Computed values

## the reaction Me-amd* + H2O2* → HMe-amd* + OOH* on Cu(111), HMe-amd: N,N'-dimethylacetamidine, Me-amd: N,N'-dimethylacetamidinate
rev-vdW-DF2 results
remark: this method missed its lab check; a lower minimum lies just before the saddle; the top lies below the separated reactants or products
activation barrier from the separately adsorbed reactants: -0.07 eV

## the reaction MoCl4* → MoCl3* + Cl* on Mo(110) precovered with 5.3 H per nm², 1.12 nm² cell
rev-vdW-DF2 results
remark: this method missed its lab check on clean surfaces' barriers; it may split as it lands; the barrier may be too low, as DFT didn't follow the whole path
activation barrier from the adsorbed reactant: 0.29 eV

## otherwise clean 2×1 surface of fully strained Si$_{0.5}$Ge$_{0.5}$(001) on Si, in-plane strain −2.0%, reaction PH* → P* + H* (decomposition of an adsorbed fragment; the group's H moves to a surface Si atom that is two bonds from its site) bridging the two atoms of one dimer (Si and Si), 2.36 nm² cell
rev-vdW-DF2//r²SCAN+rVV10 results
remark: r2SCAN+rVV10 missed its lab check on barriers; one random arrangement of the alloy; the path was followed in a higher electronic state
activation barrier: 0.97 eV
reverse barrier: 0.89 eV

## gas-phase dissociative electron attachment e⁻ + Rh(iPr-amd)(CO) → Rh(CO) + iPr-amd⁻, iPr-amd: N,N'-diisopropylacetamidinato
PBE0-D3(BJ)//ωB97X-D3(BJ) results
remark: not checked against measurements
thermochemical threshold energy at 0 K: 1.44 eV

## am-InGaZnO$_{4}$, O atom (neighbours Ga at 1.83 Å (which has 4 O), Ga at 1.92 Å (4 O), Zn at 2.12 Å (5 O)), defect-free, quenched sample 2, 1 eV broadening, energy scale calibrated to ZnO's measured peak
r²SCAN with a full core hole results
remark: such values missed their lab check; a learned potential made the glass
onset of the O K-edge absorption (where the cross-section reaches 0.25 Mb): 532.20 eV
centroid of the O K-edge absorption (over 528 to 548 eV): 538.35 eV
peak energy of the O K-edge absorption (1st of 3 peaks): 535.4 eV
peak energy of the O K-edge absorption (2nd of 3 peaks): 539.4 eV
peak energy of the O K-edge absorption (3rd of 3 peaks): 546.3 eV

## indium gallium oxide (amorphous, 3 In per 1 Ga), In atom (bonded to 5 O; to 6 O without the defect; 2.41 Å from the defect) at an O vacancy holding one H (charge -1; as H on metal; the missing O was bonded to 2 In and 2 Ga; nearest metals Ga at 2.0 Å, In at 2.2 Å, In at 2.4 Å, Ga at 2.5 Å and Ga at 3.3 Å)
HSE06 on r²SCAN geometries results
remark: such values missed their lab check, which had only other elements; a learned potential made the glass; it may ionize in a larger cell; metals trap two of the electrons, and in HSE06 such forms are almost never as stable as charge +1; includes a lasting rearrangement of the glass
quadrupole coupling C_Q of ¹¹⁵In: 347 MHz

## [Ni(C$_{6}$H$_{4}$O$_{2}$)(H$_{2}$O)$_{4}$] in water, octahedral, triplet, ligand bound by 2 phenolic O; ligand, in any protonation state: catecholate
ωB97M-V/SMD//B3LYP-D4 with 12 explicit outer waters results
total intrinsic atomic orbital charge on the outer waters: -0.04 e

## hydroxylated m-ZrO$_{2}$($\bar{1}$11), bridging OH coverage 4.5 nm⁻², tetrakis(dimethylamido)hafnium adsorbed on a full inhibitor layer of butylphosphonic acid (bound by BuPO3H2 + OH* → PC4H10O3* + H2O; 4.5 per nm²), less one molecule per cell,, 1.33 nm² cell
optB88-vdW//r²SCAN+rVV10 results
remark: not checked against measurements; the reference layer relaxed to a lower form
molecular adsorption energy (negative if bound): -1.15 eV

## alpha-quartz SiO2 (space group P3221), vacancy of Si next to interstitial H, charge -2, spin 1/2, about C1 symmetry, nucleus: Si with 4 O at 1.58 to 1.64 Å, 3.71 Å from the atom with the most spin
PBEsol on HSE06 geometries results
remark: the isotropic part lacks core polarization
isotropic ²⁹Si hyperfine coupling a: -16.0 MHz
axial ²⁹Si hyperfine coupling b (A∥ = a + 2b): -2.00 MHz

## clean a-HfO$_{2}$ slab, surface O atom (bonded to 3 Hf; 2.7 Å below the surface's top heavy atom; one of 11 alike)
r²SCAN ΔSCF on r²SCAN+rVV10 geometries results
remark: its lab check passed, but had no case like this; one small patch, and a learned potential made the glass
core-level O 1s binding energy (from the vacuum level, calibrated to one measured line): 535.61 eV
core-level O 1s binding-energy shift (relative to the substrate's own line): 0.01 eV
initial-state part of the O 1s shift (relative to the substrate's own line): -0.05 eV
final-state (screening) part of the O 1s shift (relative to the substrate's own line): 0.06 eV

## an isolated pair of neutral Ar and Cs atoms, lowest electronic state found
scalar-relativistic r²SCAN results
highest occupied orbital energy (1.2 Å apart): -2.62 eV
highest occupied orbital energy (1.3 Å apart): -2.57 eV
highest occupied orbital energy (1.4 Å apart): -1.98 eV
highest occupied orbital energy (1.5 Å apart): -2.36 eV
highest occupied orbital energy (1.6 Å apart): -2.38 eV
highest occupied orbital energy (1.8 Å apart): -2.30 eV

## (0001) surface of β-Si$_{3}$N$_{4}$ covered by 6.0 NH$_{2}$ and 6.0 NH per nm², reaction N-SiH3* + NH3 → N-SiH2(NH2)* + H2 (co-reactant's ligand exchange; following N-H* + SiH3(NiPr2) → N-SiH3* + HNiPr2; the grafted Si is bonded to one NH of the surface), 1.50 nm² cell
HSE06-D3(BJ)//r²SCAN+rVV10 results
remark: not checked against measurements
adsorption energy before reaction (negative if bound): -0.26 eV
reaction energy (from the separated reactants to the separated products): -0.42 eV
reaction energy (from the separated reactants to the adsorbed products, before desorption): -0.50 eV
desorption energy of the gaseous product: 0.08 eV

## P21/m AuAl(010) under a thin melt-quenched Al2O3 layer, layer of 50 atoms per nm², mean of 2 samples, 160 Å² surface cell, cell with β = 92°
r2SCAN meta-GGA results
remark: a learned potential made the layer
mean Al-Al bond length between added atoms and the substrate: 2.82 Å
mean Al-O bond length between added atoms and the substrate: 1.83 Å
mean Au-Al bond length between added atoms and the substrate: 2.60 Å

## bare Ru(0001) slab, reaction HfCpCl3 → C5H4Cl3Hf* + H* (by C-H scission; HfCpCl3 = trichloro(cyclopentadienyl)hafnium) at a full inhibitor layer of bis(dimethylamino)dimethylsilane (bound by SiMe2(NMe2)2 → SiC6H17N2* + ½ H2; 1.9 per nm²), 1.57 nm² cell, gas at 10 Pa
transition-state theory on optB88-vdW//r²SCAN+rVV10 results
remark: not checked against measurements; the inhibitors move aside, over an unknown barrier; with estimated vibrations
Arrhenius activation energy of the reaction from the adsorbed state (250 °C): 1.37 eV
log10 of the rate constant of the reaction from the adsorbed state in s⁻¹ (250 °C): -1.2
log10 of the reverse rate constant in s⁻¹ (250 °C): -0.3
log10 of the reaction probability per collision (250 °C): -12.9

## CoSi2 (space group Fm-3m), free-standing 0.71 nm thick (100) film, 5 atomic layers, both faces Si-terminated, with 7.1 N atoms/nm² adsorbed in an ordered layer on the top face, 300 K, current along [011]
r2SCAN meta-GGA results
remark: not checked against measurements
ballistic conductance per width: 4.66 G₀/nm
ballistic conductance per cross-sectional area: 0.510 ×10¹⁵ S/m²
ratio to the bulk's ballistic conductance per area: 0.638
ratio to the bulk's conductivity (at the same constant relaxation time): 0.505
ratio to the clean film's ballistic conductance (along the same crystal direction): 0.650

## aqueous conversion of C3H4O4 (singlet, protonated at carboxyl O ×2) to C3H4O4 (singlet, closed by a hydrogen bond from an acidic OH to another of its oxygens, protonated at carboxyl O ×2), ligand, in any protonation state: malonate
ωB97M-V/SMD//B3LYP-D4 with no outer waters results
remark: not checked against measurements
standard Gibbs energy change at 25 °C: -3.6 kJ/mol

## the third transition state in the aqueous cleavage of the Si-O bond of Si(OH)3-OC2H5 (a cluster model of deposited SiO2) by HF2⁻, 3 further explicit waters, etchant at 1 mol/L, associative path; at this point: Si-O breaks
B3LYP-D4/C-PCM results
Si-O distance (bond to the leaving group): 2.249 Å
magnitude of the imaginary frequency: 125 cm-1

## surface dissociation step AlH(CH$_{3}$)Cl* + * → AlH(CH$_{3}$)* + Cl* on Al/Ni-terminated NiAl(110)
RPBE//rev-vdW-DF2 results
remark: this method puts whole depositions too far uphill
reaction energy (each species adsorbed separately): 0.50 eV

## lead zirconate titanate 50/50 (space group R3m, no. 160), lanthanum-for-lead substitution (La$_{Pb}$), on the 3a site with 9 O neighbours at a mean 2.77 Å
HSE06 hybrid DFT results
remark: less sure for a partly filled d or f shell; a lower state may be missing; the host's gap is unsure; this method missed its lab check
transition level above valence band (+1/0): 3.28 eV
transition level below conduction band (+1/0): 0.65 eV

## the gas-phase ion-pair formation e⁻ + GeH3(SH) → GeH2(SH)⁺ + H⁻ + e⁻
ωB97M-V//ωB97X-D3(BJ) results
remark: not checked against measurements
thermochemical threshold energy at 0 K: 9.97 eV

## bixbyite diindium trioxide, magnesium-for-indium substitution (Mg$_{In}$), charge +1, spin 1, on the In site with 6 O at a mean 2.19 Å, about C1 symmetry, nucleus: O with 1 Mg at 2.06 Å and 2 In at 2.26 to 2.28 Å, 3.08 Å from the atom with the most spin
HSE06 hybrid DFT results
remark: a lower, rearranged state exists
principal ¹⁷O hyperfine value (smallest in size): 26.2 MHz
principal ¹⁷O hyperfine value (middle in size): 28.0 MHz
principal ¹⁷O hyperfine value (largest in size): -130 MHz
core-polarization part of the isotropic ¹⁷O hyperfine coupling: 45.8 MHz

## gas-phase ligand-exchange reaction SiH$_{2}$I$_{2}$ + Al(C$_{2}$H$_{5}$)$_{3}$ → SiHI$_{2}$CH$_{2}$CH$_{3}$ + AlH(C$_{2}$H$_{5}$)$_{2}$
r²SCAN-D4//ωB97X-D3(BJ) results
remark: not checked against measurements
activation enthalpy at 298 K (from separated reactants, singlet path): 42.7 kJ/mol

## rutile TiO$_{2}$ with 1 Ti replaced by Si in a supercell of 8 formula units, (110) film clamped to the lattice of RuO2, space group P1, the ideal rutile cell's axes a ≤ b, single domain at 0 K and fixed strain
DFT (PBEsol) results
remark: the same calculation in r2SCAN+rVV10 missed its lab check; a very soft mode makes the permittivity uncertain normal to the film; for one orientation of the dopants; the cell is polar, so this may be a frozen ferroelectric's response; undoped rutile TiO2 comes out much too soft
mean static permittivity: 171
static permittivity normal to the film: 96.2
static permittivity along a: 111
static permittivity along b: 151
static permittivity along c: 252

## F interstitial in amorphous In-Ga-Zn-O (In:Ga:Zn = 1:2:1), at a site where it rests at charge -1 as a fluoride ion, with F bonded to Ga at 1.97 Å, Ga at 2.02 Å, Fermi level at the conduction band minimum, against ½F2
DD-PBE0 results
remark: a learned potential made the glass; not checked against measurements; one site in one model
formation energy (charge -1): -3.94 eV

## Rh/Rh(111), single adatom at an A-type step with alternating Rh and Sn edge atoms
transition-state theory on RPBE with PBEsol's prefactor results
remark: the same calculation in r2SCAN+rVV10 missed its lab check on barriers; the added element's arrangement is assumed; only a scale, as the barrier is under 3 kT
rate per path of hopping on the terrace (250 °C): 1.2e+11 s⁻¹
rate per path of hopping on the terrace (400 °C): 2.2e+11 s⁻¹

## wz-CoO(0001) with 5.7 bridging OH nm⁻², as a model of the native oxide on cobalt, reaction MoCl5 → MoCl4* + Cl* at a full inhibitor layer of acetic acid (bound by AcOH + OH* → C2H3O2* + H2O; 5.7 per nm²), less one molecule per cell,, 1.40 nm² cell, gas at 10 Pa
transition-state theory on r²SCAN+rVV10 results
remark: not checked against measurements; from a constrained structure, not a true saddle; in the adsorbed product the ligand only bridges to the surface; its electronic state is in doubt; other bonds change too; the rate leaves out the wait in a deeper state, so may be far too fast; the top may be a constrained point on the way into the layer; with estimated vibrations
log10 of the reverse rate constant in s⁻¹ (400 °C): -2.2

## 5-atom rhodium cluster supported on the bare (10$\bar{1}$0) surface of wurtzite ZnO, lowest form found, unreacted with the surface
rev-vdW-DF2 results
remark: the same calculation in r2SCAN+rVV10 missed its lab check; rests on an intact structure that is metastable against reacting with the surface; the flat form isn't level
energy to split into adsorbed clusters of 3 and 2 atoms: 2.61 eV

## reaction MoH(Cp)* → MoH* + (Cp)* on Si-terminated tetragonal MoSi2(112)
optB88-vdW//rev-vdW-DF2 results
remark: this method puts whole depositions too far uphill; the surface itself rearranges
reaction energy (each species adsorbed separately): 1.44 eV

## B2 Lu1 Rh3 (space group P6/mmm, no. 191), r2SCAN structure
LAK + Boltzmann transport with a constant mean free path results
remark: the same calculation in r2SCAN missed its lab check; may not be converged; so anisotropic that a polycrystal's value can lie far from the mean
ordinary weak-field Hall coefficient at 295 K (negative if electron-like) (field along a): 1.94 ×10⁻¹⁰ m³/C
ordinary weak-field Hall coefficient at 295 K (negative if electron-like) (field along c): 2.17 ×10⁻¹⁰ m³/C
ordinary weak-field Hall coefficient at 295 K (negative if electron-like) (averaged over directions): 2.02 ×10⁻¹⁰ m³/C

## B2 La1 Rh3 (space group P6/mmm, no. 191), r2SCAN structure
PBEsol + Boltzmann transport with a constant relaxation time results
remark: the same calculation in r2SCAN missed its lab check on Hall coefficients for a constant mean free path; so anisotropic that a polycrystal's value can lie far from the mean
ordinary weak-field Hall coefficient at 295 K (negative if electron-like) (field along a): 2.22 ×10⁻¹⁰ m³/C
ordinary weak-field Hall coefficient at 295 K (negative if electron-like) (field along c): 8.56 ×10⁻¹⁰ m³/C
ordinary weak-field Hall coefficient at 295 K (negative if electron-like) (averaged over directions): 4.33 ×10⁻¹⁰ m³/C

## Si(111), with one H on each top Si atom, etch step (*Si)SiF3 + H2O2(g) → *Si(OH) + SiF3(OH)(g) (H2O2 breaking the last Si-Si back bond; once the site has reacted with 2 HF), 1.15 nm² cell
HSE06-D3(BJ)//r²SCAN+rVV10 results
remark: not checked against measurements
adsorption energy before reaction (negative if bound): -0.25 eV
reaction energy (from the separated reactants to the separated products): -5.01 eV
reaction energy (from the separated reactants to the adsorbed products, before desorption): -5.48 eV
desorption energy of the gaseous product: 0.46 eV

## gas-phase dissociative electron attachment e⁻ + GaH2(OEt) → GaH2⁻ + OEt
PBE0-D3(BJ)//ωB97X-D3(BJ) results
remark: not checked against measurements; a structure keeps a stray imaginary mode
thermochemical threshold energy at 0 K: 2.66 eV